Computed values

the Sc-In-Ga compound Sc4In3Ga in P4/mmm was studied in r²SCAN, where its magnetic moment equals 0.00 μ_B/atom. niobium ruthenium germanide (Nb2Ru5Ge) in Pbam was studied in r²SCAN, where its number of electrons in occupied 4d states per Nb atom equals 4.0, its EF-referenced center of mass of the occupied Nb 4d partial DOS equals -3.08 eV, its number of electrons in occupied 4d states per Ru atom equals 7.3, its EF-referenced center of mass of the occupied Ru 4d partial DOS equals -2.62 eV, its number of electrons in occupied 4s states per Ge atom equals 1.3 and its EF-referenced center of mass of the occupied Ge 4s partial DOS equals -9.72 eV.